TiTaAl, slab model of the (10-10) surface, about 8 Å thick, with gallium in place of the outermost aluminum
functional: HSE06
work function: 4.00 eV